Within r²SCAN, tetragonal ZnGa$_{4}$As$_{4}$Te [#82] is found to have a K$_{0}$ of 65 GPa.

monoclinic HfNb$_{5}$S$_{8}$ [#6] was studied in r²SCAN, where its K$_{0}$ equals 85 GPa.

Within r2SCAN+rVV10, orthorhombic CsRb$_{2}$VSe$_{3}$S [#62] is found to have a K$_{0}$ of 20 GPa.

Within r²SCAN, L12 AgAu3 [Pm-3m] is found to have a K$_{0}$ of 140 GPa.

Within r²SCAN, CaSc2SiS2 [Cmcm] is found to have a K$_{0}$ of 84 GPa.

orthorhombic Na$_{2}$Zn$_{7}$Sn$_{2}$As$_{8}$ [#59] was studied in r2SCAN+rVV10, where its K$_{0}$ equals 59 GPa.

tetragonal LaI$_{2}$Cl [#87] was studied in r2SCAN+rVV10, where its K$_{0}$ equals 25 GPa.

triclinic Hf$_{7}$O$_{8}$N$_{4}$ [#2] was studied in r²SCAN, where its K$_{0}$ equals 217 GPa.

Within r2SCAN+rVV10, rhombohedral PbHfO$_{3}$ [#161] is found to have a K$_{0}$ of 118 GPa. When PbHfO3 (orthorhombic perovskite, Pbam) is measured, the bulk modulus is 142 GPa.

rhombohedral Zr$_{4}$W$_{3}$Re$_{5}$ [#166] was studied in PBEsol, where its K$_{0}$ equals 253 GPa.

Within r²SCAN, monoclinic ScGa$_{3}$O$_{6}$ [#8] is found to have a K$_{0}$ of 168 GPa.

orthorhombic LiAl$_{7}$O$_{2}$N$_{6}$ [#55] was studied in r²SCAN, where its K$_{0}$ equals 172 GPa.

cubic Ni$_{16}$CuGa$_{15}$ [#225] was studied in r²SCAN, where its K$_{0}$ equals 178 GPa.

monoclinic Na$_{2}$SrMg(PO$_{4}$)$_{2}$ [#15] was studied in r²SCAN, where its K$_{0}$ equals 90 GPa.

orthorhombic Ca$_{3}$VO$_{4}$ [#65] was studied in r2SCAN+U, where its K$_{0}$ equals 130 GPa.

tetragonal MgZnTiO$_{4}$ [#91] was studied in r²SCAN, where its K$_{0}$ equals 171 GPa.

cubic Li$_{2}$Pt$_{3}$ [#212] was studied in r²SCAN, where its K$_{0}$ equals 158 GPa.

tetragonal Pb$_{2}$ZnSi$_{2}$O$_{7}$ [#136] was studied in r²SCAN, where its K$_{0}$ equals 90 GPa.

Within r²SCAN, trigonal Li$_{2}$Sc$_{2}$Zr$_{5}$N$_{8}$ [#164] is found to have a K$_{0}$ of 198 GPa.

rhombohedral RbTl$_{3}$Cl$_{2}$F$_{2}$ [#166] was studied in r2SCAN+rVV10, where its K$_{0}$ equals 30 GPa.

orthorhombic Ca$_{5}$Ge$_{2}$Te$_{2}$ [#64] was studied in r²SCAN, where its K$_{0}$ equals 44 GPa.

MgHfSi2Te6 [R3] was studied in r²SCAN, where its K$_{0}$ equals 18 GPa.

Hf5NbS8 [Pm] was studied in r²SCAN, where its K$_{0}$ equals 82 GPa.

Within r²SCAN, ZrNTe [P4/nmm] is found to have a K$_{0}$ of 34 GPa.

AlO(OH) [C2/m] was studied in r²SCAN, where its K$_{0}$ equals 127 GPa. Measurements on AlO(OH) (phase not stated) find a bulk modulus of 134 GPa.

Within r2SCAN+rVV10, rhombohedral Y$_{2}$Mn$_{3}$Te$_{3}$O$_{18}$ [#155] is found to have a K$_{0}$ of 128 GPa.

KNa3Mg4H12 [Im-3] was studied in r²SCAN, where its K$_{0}$ equals 40 GPa.

trigonal RhAuAl$_{3}$ [#156] was studied in r²SCAN, where its K$_{0}$ equals 146 GPa.

Within PBEsol, triclinic Ti$_{2}$Cr$_{7}$FeAs$_{6}$S$_{2}$ [#2] is found to have a K$_{0}$ of 146 GPa.

orthorhombic KBaHgS$_{2}$F [#59] was studied in r2SCAN+rVV10, where its K$_{0}$ equals 46 GPa.

Within r²SCAN, tetragonal Cu$_{11}$Hg$_{4}$Ge$_{5}$Te$_{20}$ [#121] is found to have a K$_{0}$ of 53 GPa.

Within r²SCAN, monoclinic Ni$_{2}$Pd$_{4}$GaSi$_{5}$ [#4] is found to have a K$_{0}$ of 164 GPa.